Q: What does PBEsol give for Cu4AlGa3Te8 in P1?
A: The enthalpy of formation is -0.17 eV per atom.

Q: What does RPA@r2SCAN give for Cr3Si-type Mo<sub>3</sub>Sn?
A: The enthalpy of formation is -0.02 eV per atom.

Task: estimate the rMS-RPBEl result for Au<sub>3</sub>GaSbBi in P2<sub>1</sub>/m (remark: doubtful: it includes the strain energy of another functional's geometry).
Answer: enthalpy of formation -0.10 eV per atom

Q: What does rSCAN give for Sn<sub>3</sub>Se<sub>4</sub>Te<sub>2</sub> in P-6m2 (remark: doubtful: it includes the strain energy of another functional's geometry)?
A: The enthalpy of formation is -0.09 eV per atom.

Task: estimate the PBEsol result for MnCr<sub>6</sub>Ga<sub>6</sub> intermetallic in Immm.
Answer: enthalpy of formation 0.06 eV per atom

Q: What does PBEsol give for AgSbS2 in I41/amd?
A: The enthalpy of formation is -0.18 eV per atom.
As measured, AgSbS2 (phase not stated) has a formation enthalpy of -103 kJ/mol (298 K, EMF).

Q: What does r2SCAN+D3(BJ) give for Hf3Pt2S7Se3 in P3m1?
A: The enthalpy of formation is -1.25 eV per atom.

Q: What does r2SCAN give for NbAg in P4/nmm?
A: The enthalpy of formation is 0.25 eV per atom.

Q: What does PET-OMat-S (machine-learned potential) give for yttrium nickel germanide (YNiGe) in P6<sub>3</sub>/mmc?
A: The enthalpy of formation is -0.77 eV per atom.

Task: estimate the HSE06 result for Sr<sub>2</sub>Ca<sub>2</sub>Sn<sub>3</sub>GeN<sub>4</sub> in Pm.
Answer: enthalpy of formation -0.45 eV per atom

Task: estimate the SevenNet-0 (machine-learned potential) result for SrCaCd<sub>4</sub>Al<sub>4</sub>N<sub>8</sub> in P1.
Answer: enthalpy of formation -0.54 eV per atom

Task: estimate the PET-OMat-S (machine-learned potential) result for NbRh<sub>8</sub> intermetallic in I4/mmm.
Answer: enthalpy of formation -0.20 eV per atom

Task: estimate the PBEsol result for strontium manganese nickel arsenide (SrMnNiAs<sub>2</sub>) in I-4m2.
Answer: enthalpy of formation -0.63 eV per atom

Q: What does r2SCAN+rVV10 give for gold copper germanide (Au<sub>2</sub>CuGe<sub>4</sub>) in R-3m?
A: The enthalpy of formation is 0.16 eV per atom.

Task: estimate the HSE06 result for Zr<sub>3</sub>Ru intermetallic in Pm-3n (remark: doubtful: it includes the strain energy of another functional's geometry).
Answer: enthalpy of formation -0.13 eV per atom

Q: What does PBEsol give for magnesium scandium hafnium oxide (MgSc<sub>2</sub>HfO) in P4/mmm?
A: The enthalpy of formation is -1.18 eV per atom.